Computed values

Silicon on the oxygen site (Si_O) in β-Ga2O3 (threefold-coordinated O site with two tetrahedral Ga neighbors, neutral charge state, Si relaxed off-center) was studied in r²SCAN, where its Si off-centering distance d_off equals 0.66 Å. An O atom (bonded to 4 In; 3.11 Å from the defect) at an O vacancy holding one H (charge +1; as H on metal; the missing O was bonded to 4 In; nearest metals In at 2.3 Å, In at 2.4 Å, In at 2.5 Å, In at 2.6 Å and In at 3.5 Å) in In2O3 in the amorphous phase was studied in LAK on r2SCAN geometries (remark: such values missed their lab check; a learned potential made the glass), where its nuclear quadrupole coupling constant C_Q of ¹⁷O equals 1.41 MHz. Within harmonic transition-state theory on r2SCAN+rVV10//rev-vdW-DF2, the reaction CH3CH2I* → CH3CHI* + H* on Co(0001) (remark: the same calculation in rev-vdW-DF2 missed its lab check on barriers; the path may rise further; only an estimate, as no saddle converged; a reactant or product has no intact minimum; further bonds break past the saddle) is found to have a log10 k_fwd (s⁻¹) at 200 °C of 11.7, a log10 k_fwd (s⁻¹) at 300 °C of 11.8, a log10 k_fwd (s⁻¹) at 400 °C of 11.8 and a log10 of the probability of reaction per surface impingement from the gas at 300 °C of 0.0. Mercury on the silicon site (Hg_Si) in low quartz (SiO2) (charge -1, spin 1/2, about C2 symmetry, nucleus: Hg with 4 O at 1.98 to 2.20 Å, part of the defect and with the most spin) was studied in DD-PBE0 on HSE06 geometries (remark: the isotropic part lacks core polarization), where its isotropic hyperfine constant a_iso of mercury-199 equals -511 MHz and its anisotropic ¹⁹⁹Hg hyperfine constant b (A∥ = a + 2b) equals 118 MHz. Within HSE, silicon on the aluminum site (Si_Al) in theta-Al2O3 (charge 0, spin 1/2, on the Al site with 4 O at a mean 1.77 Å, about C1 symmetry, nucleus: Al with 4 O at 1.77 to 1.83 Å, 2.56 Å from the atom with the most spin) (remark: this charge is never the stable one; the isotropic part lacks core polarization) is found to have an aluminum-27 A-tensor principal value closest to zero of 129 MHz, an intermediate-magnitude principal value of the ²⁷Al hyperfine tensor of 129 MHz and an aluminum-27 A-tensor principal value with the largest magnitude of 175 MHz. the reaction Ti(HN(CH3)2)CpN* → TiCpN* + HN(CH3)2* on N/Ti-terminated TiN(100) was studied in r2SCAN+rVV10//rev-vdW-DF2 (remark: the same calculation in rev-vdW-DF2 missed its lab check), where its transition-state energy relative to the adsorbed reactant equals 1.10 eV. Within RPBE//rev-vdW-DF2, c-CCCHCHCHCH/Pt(111) (remark: the same calculation in rev-vdW-DF2 missed its lab check) is found to have a ΔE_f [CH4(g)/H2(g) reference] of 7.91 eV. Within rev-vdW-DF2, dissociation of adsorbed AlHI2 into AlHI* and I* on Al-terminated ZrAl3(110) (D0₂₃ structure) (remark: this method puts whole depositions too far uphill) is found to have a reaction energy E_rxn, non-interacting separate adsorbates of 0.12 eV. the isolated Sn adatom on Re(0001) at an A step (square microfacet) was studied in RPBE (remark: the same calculation in r2SCAN+rVV10 missed its lab check on barriers), where its terrace migration energy for hopping, upper terrace equals 0.031 eV, its ledge diffusion barrier, hopping at the foot of the step equals 0.538 eV, its E_hop for descent over the step (from the upper edge) equals 0.152 eV, its Ehrlich–Schwoebel barrier for hopping (step-descent saddle energy minus terrace saddle energy) equals 0.230 eV, its step-descent barrier by exchange, from the upper step edge equals 0.599 eV and its ΔE_ES for the exchange mechanism, E_TS(descent) − E_TS(terrace) equals 0.677 eV. A C atom (in CF2; bonded to 2 F, and to N of the surface) of reacted CF4 (split into CF2 (on N) and 2 × F (on Si)) on bare β-Si3N4(0001) (coverage 0.67 per nm²) was studied in HSE06 ΔSCF on r2SCAN+rVV10 geometries (remark: not checked against measurements; the surface is metastable, as it has a lower form; other products may be lower; less sure, as electrons probably drifted into a level that the hole pulls down), where its E_B(C 1s) − E_B(C 1s of C bonded to 4 F in gas-phase CF4) equals -5.41 eV. Within r2SCAN+rVV10, a single Mn atom adsorbed on the Ta(110) surface at a biaxial tensile strain of 3% is found to have an adatom–Ta bond length (shortest) at the lowest-barrier diffusion transition state of 2.64 Å, a height above the topmost atom of the clean surface at the saddle point of the lowest-barrier hop of 2.11 Å, a net atomic charge from Bader analysis at the saddle of the easiest hop of 0.02 e and a size of the adatom's Hirshfeld spin moment at the activated state of the easiest hop of 4.41 μ_B. Within RPBE on rescaled rev-vdW-DF2 geometries, outward diffusion of B at the Si-terminated hexagonal MoSi2(10-11) surface (1.4 × 10¹⁴ B atoms/cm², migration from the most favorable site 2.15–4.3 Å deep to the most favorable one no deeper than 2.15 Å) (remark: not checked against measurements; the saddle leads to a state with a displaced host atom; not the effective barrier, as the route passes a lower minimum that would trap the atom) is found to have a saddle-point energy relative to the initial site, ZPE not included of 0.53 eV. Within PBEsol on HSE06 geometries, the carbon–scandium complex (C_Si–Sc_Si) in 4H-SiC (4H polytype, charge 0, spin 1/2, on the hexagonal site of Si and the quasi-cubic site of Si, about Cs symmetry, nucleus: C with 3 Si at 1.86 to 1.87 Å, with the most spin) is found to have a carbon-13 contact hyperfine coupling of 65.5 MHz, a dipolar ¹³C hyperfine coupling constant T (A∥ = a_iso + 2T) of 51.6 MHz and a Voronoi atomic spin population ρ of 0.588 electrons. An O atom (of a hydroxyl; neighbours Ga at 1.91 Å (which has 5 O), Zn at 2.07 Å (5 O); H at 0.971 Å; 0.97 Å from the defect) at interstitial H (charge +1; as a hydroxyl; nearest metals Ga at 2.3 Å, Ga at 2.4 Å, Zn at 2.5 Å, Zn at 2.9 Å and Ga at 3.1 Å) in amorphous mixed oxide of indium, gallium and zinc in the atomic proportions 1:3:2 was studied in r2SCAN ΔSCF (remark: a learned potential made the glass; includes a lasting rearrangement of the glass; without the cell's charged background, about 0.2 eV higher per unit of positive charge), where its E_B(O 1s) − ⟨E_B(O 1s, defect-free film)⟩ equals 0.69 eV. Within rev-vdW-DF2, the reaction Ru(C2H5)Cp(CO)2* → Ru(C2H5)(CO)2* + (Cp)* on Ru(0001) precovered with 5.0 O per nm² (1.59 nm² surface supercell) (remark: this method missed its lab check on clean surfaces' barriers; the barrier may be too high, as the path starts above the reactants' lowest state; DFT didn't follow the whole path; the clean surface's value is doubtful) is found to have a transition-state energy relative to that on the clean surface, both referenced to the gas phase of 1.06 eV. zirconium migration along a Σ5 [001](310) symmetric tilt grain boundary of bcc-Mo was studied in RPBE (remark: the same calculation in r2SCAN missed its lab check), where its activation energy for diffusion along [1-30] (including any defect formation energy) equals 3.45 eV. Within HSE, near-interfacial O_i defect in an a-HfO2/a-InGa3Zn2O8 stack (located 0.1 Å from interface 2 within a-HfO2, at q = +2 bonded to 1 Hf + 2 O, at q = -2 bonded to 2 Hf + 1 In) (remark: one site in one model) is found to have a total spin moment in charge state +1 of 1 μ_B, a d(O–O), shortest bond of the O atom, q = +1 of 1.289 Å, an atomic charge of O in the intrinsic atomic orbital basis, charge state +1 of -0.17 e and a Hirshfeld spin on the main spin-bearing atom, O, q = +1 of 0.47 μ_B. The phosphorus–vacancy complex (P_Ge–V_O) in α-quartz GeO2 (charge -1, atom: O with 1 P at 1.48 Å, part of the defect) was studied in r2SCAN ΔSCF (remark: such values missed their lab check), where its E_B(O 1s) − E_B(O 1s, perfect crystal) equals -1.38 eV, its initial-state contribution to the O 1s core-level shift relative to the perfect crystal equals -1.66 eV and its final-state contribution to the O 1s core-level shift relative to the perfect crystal equals 0.28 eV. monoclinic (P21/c) ZrO2 with La on 6.25% of cation sites and Cl on 3.12% of anion sites (fully relaxed, single Zr30La2O62Cl2 SQS) was studied in HSE (remark: not checked against measurements), where its average high-frequency dielectric constant ε_∞ equals 4.56. Within HSE, the phosphorus self-interstitial (P_i) in 3C-GaP (total magnetic moment 0 μB for q = +1 and 1 μB for q = 0, metastable configuration at q = 0) (remark: such energies were too low in their lab check) is found to have a vertical PL energy, conduction band electron captured by the defect at q = +1 of 0.31 eV, a vertical photoionisation energy for electron release from charge state 0 of 1.20 eV, a vertical luminescence energy for valence-band hole capture, initial defect charge 0 of 1.06 eV and a vertical photoionization energy for hole emission from charge state +1 of 1.95 eV. Within r2SCAN+rVV10, an individual Ta atom on an uncovered ZrN(100) substrate (remark: the program warned about an electronic state) is found to have a shortest distance to an N atom at the most stable adsorption site of 1.95 Å, a height above the topmost atom of the clean surface at the most stable adsorption site of 1.81 Å, a net atomic charge from Bader analysis at the most stable site of -0.21 e and an abs(μ_spin) on the adatom (Hirshfeld, lowest site) of 0.00 μ_B. Within r2SCAN with half a core hole, an O atom (neighbours Ga at 1.83 Å (which has 4 O), Ga at 1.89 Å (5 O), Zn at 1.94 Å (4 O)) in amorphous oxide of Ga and Zn in the atomic ratio 2:1 (non-defective cell, melt-quench realization 6, spectrum broadened by 1 eV, photon energies calibrated using the experimental ZnO peak) (remark: not checked against measurements; a learned potential made the glass) is found to have an O K-edge absorption intensity at the top of peak 1 of 4 (as a cross section) of 1.05 Mb, a σ_peak (O K-edge, 2nd of 4 peaks) of 1.09 Mb, an oxygen K-edge X-ray absorption cross section at peak 3 of 4 of 1.06 Mb and an O K-edge NEXAFS peak height (absolute cross section, 4th of 4 peaks) of 0.51 Mb. Within r2SCAN ΔSCF on r2SCAN+rVV10 geometries, a C atom (bonded to O and 3 C) of intact adsorbed tBuOH on bare Ir(111) (coverage 0.98 per nm²) (remark: not checked against measurements) is found to have a core-level C 1s binding-energy shift (relative to C bonded to O and 3 C in gaseous tBuOH, after adding the adsorbate-free surface's work function) of -0.20 eV, an initial-state part of the C 1s shift (relative to C bonded to O and 3 C in gaseous tBuOH, after adding the adsorbate-free surface's work function) of 1.83 eV and a final-state (screening) part of the C 1s shift (relative to C bonded to O and 3 C in gaseous tBuOH, after adding the adsorbate-free surface's work function) of -2.03 eV. Al(CH3)3 adsorbed on the CH3-precovered Al-terminated Al3Ti(110) surface (8.6 CH3/nm²) (1.4 nm² surface supercell) was studied in rev-vdW-DF2 (remark: this method missed its lab check on clean surfaces; the surface itself rearranges; the layer rearranges into a lower form than its reference; an adsorbed state may be short-lived; it may split as it lands; the layer has a lower arrangement that the search missed; the layer is metastable), where its adsorption energy E_ads (negative = bound) equals -0.46 eV. Within HSE06 on r2SCAN+rVV10 geometries, polar orthorhombic (Pca21) ZrO2 with Be on 3.12% of the cation sites and compensating vacancies on 1.56% of the O sites (clamped to the polar phase's (001) plane at -2% biaxial strain, in its own lowest orientation, one quasi-random Zr31BeO63 cell) (remark: not checked against measurements) is found to have an energy referenced to the polar Pca21 film of -15.8 meV per formula unit. Fluorine on the arsenic site (F_As) in luzonite-type Ga0.75Al0.25As (ordered alloy) was studied in r²SCAN, where its nearest-neighbor F-Al distance (charge state +2) equals 1.74 Å, its distance of the F atom from the lattice site, charge +2 equals 0.62 Å, its nearest-neighbor F-Al distance (charge state 0) equals 1.79 Å, its distance of the F atom from the lattice site, charge 0 equals 1.20 Å, its nearest-neighbor F-Al distance (charge state -2) equals 1.71 Å and its distance of the F atom from the lattice site, charge -2 equals 1.18 Å. a wurtzite-phase AlN (0001) layer between two grounded Ti-terminated TiN (111) contacts (8 cation planes thick, rock-salt TiN strained to fit the film, abrupt single-domain model, with 1 N added for each outermost cation at its top interface, polarized away from the top interface, planes counted from the interface that the polarization points away from) was studied in r2SCAN+rVV10 (remark: not checked against measurements; an electrode reconstructed), where its layer-resolved density of states at E_F for cation layer 1 equals 1.4e-05 per eV per cation, its layer-resolved density of states at E_F for cation layer 2 equals 1e-05 per eV per cation, its layer-resolved density of states at E_F for cation layer 3 equals 1.3e-06 per eV per cation, its layer-resolved density of states at E_F for cation layer 4 equals 1.9e-06 per eV per cation, its layer-resolved density of states at E_F for cation layer 5 equals 9.7e-06 per eV per cation and its layer-resolved density of states at E_F for cation layer 6 equals 6e-05 per eV per cation. Titanium on the aluminum site (Ti_Al) in tetragonal ordered AlSb0.5As0.5 (P-4m2, no. 115) (ordered phase of the alloy, optimal growth conditions for incorporation, chemical potentials of -1.17 eV (Ti) and -0.2 eV (Al) relative to their elemental references) was studied in r2SCAN+rVV10 with HSE06 band edges (remark: not checked against measurements), where its formation energy at the VBM for charge state +1 equals 1.11 eV, its formation energy at the VBM for charge state 0 equals 1.72 eV, its formation energy at the VBM for charge state -1 equals 3.05 eV and its defect formation energy E^f for a mid-gap Fermi level equals 1.72 eV. a shorted capacitor of tetragonal (P4mm) KNbO3 (001) between VN(001) electrodes (16 cation planes thick, ending in NbO2 below and KO above, rock-salt VN strained to fit the film, started as one domain, polarized away from the top interface, at the interface that the polarization points away from) was studied in r2SCAN+rVV10 (remark: not checked against measurements), where its interfacial O–V contact density (O in the film, V in the electrode) equals 6.3 per nm², its minimum distance between O in the film and V in the electrode equals 1.68 Å, its average O(film)–V(electrode) contact distance equals 1.68 Å, its interfacial K–V contact density (K in the film, V in the electrode) equals 31.7 per nm², its minimum distance between K in the film and V in the electrode equals 3.00 Å and its average K(film)–V(electrode) contact distance equals 3.44 Å. Within GGA-PBEsol, the Σ51 (551)[1-10] symmetric tilt grain boundary in fcc Cu (0 K tensile test along the boundary normal without Poisson contraction, 48-site bicrystal, smallest width 2.5 Å, boundary separation 12 Å, cutoff energy 450 eV, strain referenced to the pristine bicrystal length, tensile positive) (remark: not fully relaxed) is found to have an axial stress at an applied strain of 24% of 13.2 GPa, an axial stress at an applied strain of 27% of 13.5 GPa and an axial stress at an applied strain of 30% of 13.3 GPa. a free-standing (001) slab of polar orthorhombic (Pca21) ZrO2 with 6 cation layers (c-polar, 1×2 cell, 2 OH⁻ on the +P face and 2 H⁺ on the −P face, 1 La-for-Zr and 1 H interstitial per 53 Å² cell, dopants in the surface cation layer at the +P end) was studied in one-shot HSE06 on r2SCAN+rVV10 orbitals and geometries (remark: not checked against measurements; sensitive to the arrangement of H; the k-mesh can miss a band edge), where its surface ionization energy at the positive end of the polarization equals 7.09 eV, its VBM depth below the vacuum level of the negative polar face equals 6.46 eV, its depth of the conduction band minimum below the vacuum level of the positive polar face equals 1.93 eV, its electron affinity E_vac − E_C on the side with negative bound polarization charge equals 1.30 eV and its calculated band gap E_g (counting any surface states) equals 5.16 eV. Within a collision-limit estimate on CCSD(T)//PBE0-D3(BJ), the gas-phase reaction Ta(GeH3)Cl4 → TaCl4 + GeH3 (remark: not checked against measurements) is found to have a log10 of an upper bound on the high-pressure rate constant in s⁻¹ at 200 °C of -1.9 and a log10 of an upper bound on the high-pressure rate constant in s⁻¹ at 300 °C of 1.6.